Calculated properties

Within HSE06, a Si vacancy near the Si3N4/Si(111) interface (4.6 Å into the Si from interface 1, at a site bonded to 4 Si) (remark: one site in one model; shallow levels aren't counted; a nearby site is lower; a lower state of another sort isn't counted) is found to have an energetically favored charge state with EF at the VBM of silicon of 1 e and a stable charge state at the Si CBM of -1 e.
interstitial H in amorphous Ga-Zn oxide (Ga:Zn = 1:5) (150-atom sample no. 6) was studied in HSE06 + transition-state theory with r2SCAN prefactors (remark: a learned potential made the glass; the activation energy is too high, to judge by measurements), where its log₁₀ Dq (cm² s⁻¹), q = +1, at 100 °C equals -19.9.
Within PBEsol on HSE06 geometries, O_N-S_N in cubic BN (charge +1, spin 1/2, about Cs symmetry, nucleus: B with 2 N at 1.47 Å and 1 S at 1.70 Å, with the most spin) (remark: this charge is never the stable one) is found to have an isotropic hyperfine parameter a for ¹¹B of 35.7 MHz, an A_dip(¹¹B) (A∥ = A_iso + 2A_dip) of 30.7 MHz, a boron-11 quadrupole coupling constant (QCC) of -1.11 MHz and a net unpaired spin inside the atomic Voronoi polyhedron of 0.357 electrons.
Within G0W0@ωB97X-D3(BJ)//ωB97X-D3(BJ), gaseous IrO2Br (name: bromodioxoiridium) (remark: not checked against measurements) is found to have an electron binding energy of occupied level 7, numbered downward from the highest with degenerate levels taken together of 14.1 eV, an electron binding energy of occupied level 8, numbered downward from the highest with degenerate levels taken together of 14.8 eV, an electron binding energy of occupied level 9, numbered downward from the highest with degenerate levels taken together of 16.0 eV, an electron binding energy of occupied level 10, numbered downward from the highest with degenerate levels taken together of 16.6 eV, an electron binding energy of occupied level 11, numbered downward from the highest with degenerate levels taken together of 17.0 eV and an electron binding energy of occupied level 12, numbered downward from the highest with degenerate levels taken together of 24.8 eV.
An O atom (neighbours Zn at 1.97 Å (which has 5 O), Ga at 1.97 Å (4 O), In at 2.19 Å (3 O), In at 2.22 Å (6 O); 3.6 Å from the defect) at an O vacancy (charge 0; the missing O was bonded to 3 In; nearest metals In at 1.5 Å, In at 2.3 Å, In at 2.8 Å, In at 3.8 Å and In at 3.9 Å) in amorphous mixed oxide of indium, gallium and zinc in the atomic proportions 4:1:1 (1 eV broadening, energy scale calibrated to ZnO's measured peak) was studied in LAK with a full core hole on r2SCAN geometries (remark: not checked against measurements; a learned potential made the glass; includes a lasting rearrangement of the glass), where its O K-edge absorption cross section at the 1st of 3 peaks equals 0.98 Mb, its oxygen K-edge photoabsorption cross section at peak 2 of 3 equals 0.88 Mb and its σ_abs at the 3rd of 3 O K-edge peaks equals 0.45 Mb.
Within rev-vdW-DF2, the reaction Rh(acac)(CO)2* + O* → Rh(CO)2* + CH3C(O)2CHC(CH3)O* on Rh(100) (acac: acetylacetonate) (remark: this method puts whole depositions too far uphill) is found to have a ΔE_rxn (species adsorbed separately) of 0.72 eV.
The point defect Pt_Ga in wurtzite GaN (P63mc) (charge -1, spin 1, about C3v symmetry, nucleus: Ga with 4 N at 1.90 to 1.96 Å, 3.03 Å from the atom with the most spin, mean of 3 alike) was studied in PBEsol on HSE06 geometries (remark: the isotropic part lacks core polarization), where its A_iso(⁶⁹Ga) equals 23.8 MHz and its b(⁶⁹Ga) (axial hf term, A∥ = a + 2b) equals 2.12 MHz.
The reaction Si-O + CH3OH → Si-OCH3 + H-O of one molecule with one Si-O bond in Si32P4O74 model of phosphosilicate glass with one phosphorus atom per eight silicon atoms (at one 1.62 Å bond picked as typical, with the attacked Si bonded to 4 O, and the leaving O to 2 Si at an angle of 131° to the bond) was studied in r2SCAN on r2SCAN+rVV10 geometries (remark: not checked against measurements; the glass is a bond-switching model), where its ΔE(free molecule + empty glass → pre-reaction complex) equals 0.05 eV.
Within r2SCAN, an O atom (bonded to 4 Zn; 2.72 Å from the defect) at interstitial H (charge -1; as H on metal; nearest metals Zn at 1.6 Å, In at 1.9 Å, Zn at 2.2 Å, In at 3.2 Å and In at 3.2 Å) in amorphous In-Zn oxide (In:Zn = 1:1) (remark: such values missed their lab check; a learned potential made the glass; usually not the lowest form at this charge) is found to have a C_Q (e²qQ/h) of ¹⁷O of 2.75 MHz and an asymmetry parameter η of the electric field gradient tensor of 0.55.
Interstitial H (charge -1) in amorphous mixed oxide of indium, gallium and zinc in the atomic proportions 4:2:3 was studied in r2SCAN (remark: not checked against measurements; a learned potential made the glass; without the cell's charged background, about 0.2 eV higher per unit of positive charge; with the core hole its sign may differ; some sites include a lasting rearrangement of the glass; most sites probably have a lower form), where its initial-state O 1s core-electron binding energy shift (ΔCEBE) from the same atoms in the defect-free host, averaged over O within 4 Å of the defect, mean of 24 sites sampled equals -0.13 eV, its minimum over 24 defect sites of the mean initial-state O 1s core-level binding-energy shift of O atoms within 4 Å of the defect, relative to the same atoms without the defect equals -0.26 eV and its maximum over 24 defect sites of the mean initial-state O 1s core-level binding-energy shift of O atoms within 4 Å of the defect, relative to the same atoms without the defect equals 0.07 eV.
Ni on Ga's site in zinc-blende GaP (F-43m) (net spin 2 μB at charge -1 and 1 μB at charge -2) was studied in HSE06 (remark: such values missed their lab check), where its emission FWHM at 0 K for electron capture in charge state -1 equals 0.14 eV and its luminescence band width at 0 K for capture of a hole by the defect with charge -2 equals 0.15 eV.
Within transition-state theory on ωB97M-V//r2SCAN+rVV10, the ligand transfer F* + In(CH3)3 → CH3* + InF(CH3)2, which hands CH3 to a top Al atom (originally bonded to 3 O and 3 F) on fluorinated α-Al2O3(0001) with 15.3 F/nm² (1.37 nm² cell) (remark: r2SCAN+rVV10 missed its lab check on barriers; the products lie above the transition state) is found to have a log10 of the kinetic constant in s⁻¹ for the adsorbed molecule passing over the barrier at 150 °C of -3.8, a log10 of the kinetic constant in s⁻¹ for the adsorbed molecule passing over the barrier at 250 °C of -0.7 and a log10 of the kinetic constant in s⁻¹ for the adsorbed molecule passing over the barrier at 350 °C of 1.4.